First-principles data

crystal; space group; system; theory; remark; result
MgCd2ZnTe3S; #1; -; DFT-LDA; doubtful: it includes the strain energy of another functional's geometry; mixing enthalpy with respect to I-4 MgCd2ZnTe4 and I-4 MgCd2ZnS4 20.45 meV atom⁻¹
Ti2CN(10-10) slab; #166; 4.3 Å slab; r2SCAN meta-GGA; -; DOS near E_F (about ±0.2 eV) 0.513 states/eV per atom
Zr3S4Se2; C2/m; sheet, 1 layer; PBE0@PBE; -; ionisation energy 6.76 eV
TiNbO4(100) slab; #119; 7.8 Å slab; r2SCAN+rVV10; -; calculated band gap 0.00 eV